Calculated properties

[LDA] Sc2CrH6 [Fm-3m], (111) surface, 11.2 Å film: VBM depth below vacuum = 3.4 eV
[r2SCAN+D3(BJ)] CaPd6As4 [No. 187], Vac_As (q = 0) (6-fold site), 33-atom cell: DOS within ~0.4 eV of E_F = 0.516 states/eV per atom